At the hybrid DFT (HSE06) level, Cu2ZnGeTeSe3 (P1) (remark: doubtful: it includes the strain energy of another functional's geometry) shows an energy of mixing from Cu2ZnGeTe4 and Cu2ZnGeSe4 in the I-4 structure of 12.24 meV/atom. At the DFT-PBEsol level, AuIn6Bi2 (P2/m) shows a volume of 28.3 Å³/atom. At the PET-MAD-S 1.6 (machine-learned potential) level, La2Ta4SiGe3C2 (I4mm) shows a bulk modulus of 137 GPa. At the DFT-PBEsol level, C replacing N (site 1 of 6) in Sn2GeSi3N8 (Cm) (1 in 16) shows a substitution energy of 3.36 eV. According to MS2, BaSr2TiAl2O9 (P-3m1) (remark: doubtful: it includes the strain energy of another functional's geometry) has an energy of formation of -2.97 eV/atom. At the DFT-PBEsol level, a neutral Ni vacancy (next to 8 Al, 4 Ni and 2 Ru) in Ti2Ru3Ni2Al3 (P4mm) (40-atom cell, from the pure elements) shows a defect formation energy of 1.73 eV. According to WC, a neutral Pd vacancy (site 2 of 4) in NbPd9Al2 (P4/mmm) (48-atom cell) has a density of states within about 0.4 eV of the Fermi level of 0.429 states/eV per atom. At the DFT (r2SCAN) level, P replacing Se in Y4AsSe3 (Pm-3m) (1 in 12) shows a density of states within about 0.4 eV of the Fermi level of 0.407 states/eV per atom. According to v2-sregTM, TiCo2Pt (P4_2/mmc) has a density of states within about 0.4 eV of the Fermi level of 0.710 states/eV per atom, a spin polarisation near the Fermi level of -53.89 % and a largest spin moment on one atom of 1.169 μB. According to DFT-PBEsol, Cu replacing Ni (6-fold site) in MnNi5Se8 (I-4m2) (1 in 10) has a lattice constant a of 6.984 Å, a lattice constant c of 9.874 Å, a mean distance from the doped site to its 6 nearest neighbours of 2.456 Å and a change in volume per atom of 0.995 %. According to DFT (LDA), the (110) surface of TaRhCoZn (F-43m) (6.4 Å film) (remark: doubtful: it includes the strain energy of another functional's geometry) has a surface energy of 2.64 J/m2. At the DFT (r2SCAN) level, Au replacing Cu (site 1 of 2) in Sc4CoCu3 (P4/mmm) (1 in 12) shows a density of states within about 0.4 eV of the Fermi level of 0.661 states/eV per atom, a spin polarisation near the Fermi level of 2.94 % and a largest spin moment on one atom of 1.308 μB. According to DFT-PBEsol, MnSbO4 (P2/c) has a bulk modulus of 177 GPa. According to HSEsol, WMoSiGe3 (Cm) has a density of states within about 0.2 eV of the Fermi level of 0.078 states/eV per atom. According to HISS, the (11-20) surface of Ti6GaC (R-3) (3.9 Å film) has a work function of 3.41 eV. At the hybrid DFT (HSE06) level, stannite Ag2CdGeSe4 (I-42m) shows a lattice constant a of 5.901 Å, a lattice constant c of 12.26 Å, a density of 5.575 g/cm³, a mean distance to the nearest neighbour of 2.488 Å and a shortest distance between two atoms of 2.381 Å. According to HISS, the neutral Ni self-interstitial in NiSn2 (Fm-3m) (24-atom cell) has a density of states within about 0.4 eV of the Fermi level of 0.285 states/eV per atom. According to rVV10, a neutral Mo vacancy in ZrMoSeTe3 (P3m1) (24-atom cell, from the pure elements) has a defect formation energy of 2.57 eV. According to r2SCAN-L, a neutral Pt-on-Ag antisite defect in PtPd2Ag3 (P-3m1) (36-atom cell, from the pure elements) (remark: doubtful: it includes the strain energy of another functional's geometry) has a defect formation energy of 0.11 eV. According to rVV10, GeBiTe3 (P-1) has a lattice constant a of 4.336 Å, a lattice constant b of 7.342 Å and a lattice constant c of 10.44 Å. According to DFT (r2SCAN), the (010) surface of Na2Cu2ZrS4 (C2/m) (3.7 Å film) has a surface energy of 0.40 J/m2. At the DFT (r2SCAN) level, ordered FeSi0.75Ge1.25 (C2) shows a density of 5.912 g/cm³, a mean distance to the nearest neighbour of 2.261 Å, a lattice constant a of 9.901 Å, a lattice constant b of 8.124 Å, a lattice constant c of 5.755 Å and a β of the conventional cell of 125.5 °. At the PBEsol+DMFT level, a 2D sheet of RuI3 (P-31m) (1 layer) shows a largest lasting moment of a d shell in the paramagnet of 0.721 μB, a largest instantaneous moment of a d shell of 1.490 μB and a mass enhancement of the quasiparticles of 2.000. According to MACE-MPA-0 (machine-learned potential), RbNbAsO5Cl (P4/nmm) has a volume of 20.4 Å³/atom. According to DFT-PBEsol, LaNi2Ga (R-3m) has a lowest optical phonon at the zone centre (negative if imaginary) of 83.42 cm⁻¹. According to r2SCAN+SOC, a neutral Te vacancy in Sc3Sb2Te (P6_3/mmc) (48-atom cell, from the pure elements) (remark: doubtful: it includes the strain energy of another functional's geometry) has a defect formation energy of 4.31 eV. According to DFT (LDA), the (001) surface of TiSiO4 (P-42_1m) (5.7 Å film) (remark: doubtful: it includes the strain energy of another functional's geometry) has a surface energy of 1.10 J/m2. According to TM, Ru replacing Ga (site 2 of 3) in In5Ga3P4As4 (Cm) (1 in 6) (remark: doubtful: the moment doesn't fit the electron count, so bands are partly filled on this k-mesh) has a computed gap between filled and empty levels of 0.000 eV. At the MS0 level, MoCr4 (I4/m) (remark: doubtful: it includes the strain energy of another functional's geometry) shows an energy of formation of 0.23 eV/atom. According to hybrid DFT (HSE06), a neutral Ga-on-Y antisite defect (next to 4 Cu, 1 Ga and 3 Zn) in Y4Cu2ZnGa (R-3m) (32-atom cell) has a density of states within about 0.4 eV of the Fermi level of 0.530 states/eV per atom. According to DFT-PBEsol, Si replacing As (6-fold site) in a sheet of As2Se3 (25% Si) (remark: doubtful) has a work function of 4.30 eV. At the r2SCAN+SOC level, a neutral interstitial Li atom in ordered ScAs0.5Sb0.5 (P6_3/mmc) (32-atom cell, from the pure elements) shows a defect formation energy of -0.18 eV.